Computed values

Q: What does PET-MAD-S 1.6 (machine-learned potential) give for Ga8N2AsP3Sb2 in C2?
A: The polycrystalline transverse sound velocity is 3.115 km s⁻¹ and the elastic Debye temperature θ<sub>D</sub> is 382.0 K.

Q: What does r2SCAN meta-GGA give for TaNb3Ni2Si4 in Cm?
A: The polycrystalline transverse sound velocity is 4.121 km s⁻¹ and the elastic Debye temperature θ<sub>D</sub> is 563.5 K.

Q: What does MACE-MPA-0 (machine-learned potential) give for barium lanthanum magnesium silicide (Ba<sub>3</sub>LaMg<sub>10</sub>Si<sub>6</sub>) in I4mm?
A: The polycrystalline transverse sound velocity is 3.080 km s⁻¹ and the elastic Debye temperature θ<sub>D</sub> is 347.8 K.

Task: estimate the PET-OMat-S (machine-learned potential) result for zinc copper nickel selenide (Zn<sub>2</sub>Cu<sub>3</sub>NiSe<sub>8</sub>) in Imm2.
Answer: polycrystalline transverse sound velocity 1.829 km s⁻¹ and elastic Debye temperature θ<sub>D</sub> 226.6 K

Task: estimate the PET-OMat-S (machine-learned potential) result for Ir<sub>2</sub>CoPtGe<sub>4</sub>Si<sub>4</sub> in P2/m.
Answer: polycrystalline transverse sound velocity 1.496 km s⁻¹ and elastic Debye temperature θ<sub>D</sub> 199.9 K

Q: What does PET-MAD-S 1.6 (machine-learned potential) give for Mg<sub>6</sub>S<sub>4</sub>TeSe in P1?
A: The polycrystalline transverse sound velocity is 2.679 km s⁻¹ and the elastic Debye temperature θ<sub>D</sub> is 306.4 K.

Q: What does DFT (PBEsol) give for Ga<sub>5</sub>P<sub>4</sub>Sb in I-4?
A: The polycrystalline transverse sound velocity is 3.225 km s⁻¹ and the elastic Debye temperature θ<sub>D</sub> is 382.8 K.

Task: estimate the SevenNet-0 (machine-learned potential) result for Sn<sub>4</sub>Sb<sub>2</sub>Te<sub>5</sub>Se<sub>3</sub> in P1 (remark: doubtful: it relaxed to a cell whose proportions differ from the given one's by over 8%).
Answer: polycrystalline transverse sound velocity 1.014 km s⁻¹ and elastic Debye temperature θ<sub>D</sub> 104.6 K

Q: What does r2SCAN meta-GGA give for Cd2SnGeP3As in P1?
A: The polycrystalline transverse sound velocity is 2.600 km s⁻¹ and the elastic Debye temperature θ<sub>D</sub> is 296.6 K.

Task: estimate the MACE-MPA-0 (machine-learned potential) result for Mo2CoRh5 in Amm2.
Answer: polycrystalline transverse sound velocity 3.519 km s⁻¹ and elastic Debye temperature θ<sub>D</sub> 485.7 K

Task: estimate the PET-MAD-S 1.6 (machine-learned potential) result for Sr4LiAg3Te4F4 in I-42m.
Answer: polycrystalline transverse sound velocity 1.995 km s⁻¹ and elastic Debye temperature θ<sub>D</sub> 234.3 K

Task: estimate the r2SCAN meta-GGA result for Be<sub>2</sub>Ge<sub>2</sub>PSbAs<sub>2</sub> in C2.
Answer: polycrystalline transverse sound velocity 3.434 km s⁻¹ and elastic Debye temperature θ<sub>D</sub> 412.5 K

Task: estimate the MEAM (force field) result for Mn6Fe3CoNi2 in Cm.
Answer: polycrystalline transverse sound velocity 2.519 km s⁻¹ and elastic Debye temperature θ<sub>D</sub> 370.2 K

Task: estimate the EAM (force field) result for Ni<sub>2</sub>Cu<sub>3</sub>Ag<sub>3</sub>Al<sub>2</sub> intermetallic in Pm.
Answer: polycrystalline transverse sound velocity 1.929 km s⁻¹ and elastic Debye temperature θ<sub>D</sub> 265.8 K

Q: What does SevenNet-l3i5 (machine-learned potential) give for CsKAs2F8 in C2?
A: The polycrystalline transverse sound velocity is 1.313 km s⁻¹ and the elastic Debye temperature θ<sub>D</sub> is 159.7 K.

Task: estimate the PET-MAD-S 1.6 (machine-learned potential) result for SrLa<sub>3</sub>MgIn<sub>3</sub> intermetallic in R3m.
Answer: polycrystalline transverse sound velocity 1.652 km s⁻¹ and elastic Debye temperature θ<sub>D</sub> 174.6 K

Task: estimate the r2SCAN meta-GGA result for GaB<sub>3</sub>P<sub>4</sub> in Amm2.
Answer: polycrystalline transverse sound velocity 5.257 km s⁻¹ and elastic Debye temperature θ<sub>D</sub> 710.8 K

Q: What does EAM (force field) give for Ti7Fe5Co in Cm?
A: The polycrystalline transverse sound velocity is 3.101 km s⁻¹ and the elastic Debye temperature θ<sub>D</sub> is 425.3 K.

Task: estimate the MACE-MPA-0 (machine-learned potential) result for MnPd4Cu2Ni2 in Imm2.
Answer: polycrystalline transverse sound velocity 2.510 km s⁻¹ and elastic Debye temperature θ<sub>D</sub> 350.8 K

Task: estimate the DFT (PBEsol) result for scandium cobalt arsenide (Sc<sub>2</sub>CoAs) in Amm2.
Answer: polycrystalline transverse sound velocity 3.201 km s⁻¹ and elastic Debye temperature θ<sub>D</sub> 414.4 K

Q: What does PET-MAD-S 1.6 (machine-learned potential) give for magnesium copper silver iodide (MgCuAgI<sub>4</sub>) in I-4?
A: The polycrystalline transverse sound velocity is 1.228 km s⁻¹ and the elastic Debye temperature θ<sub>D</sub> is 124.9 K.

Q: What does PET-OMat-S (machine-learned potential) give for Sn<sub>2</sub>Ge<sub>2</sub>Si<sub>9</sub>C in Cm?
A: The polycrystalline transverse sound velocity is 3.542 km s⁻¹ and the elastic Debye temperature θ<sub>D</sub> is 426.1 K.

Q: What does MACE-MPA-0 (machine-learned potential) give for lanthanum aluminum chromium oxide (La<sub>6</sub>AlCrO<sub>2</sub>) in Fm-3m?
A: The polycrystalline transverse sound velocity is 2.186 km s⁻¹ and the elastic Debye temperature θ<sub>D</sub> is 245.4 K.

Task: estimate the r2SCAN meta-GGA result for palladium nickel platinum silicide (Pd<sub>2</sub>NiPt<sub>3</sub>Si<sub>4</sub>) in Amm2.
Answer: polycrystalline transverse sound velocity 1.923 km s⁻¹ and elastic Debye temperature θ<sub>D</sub> 270.1 K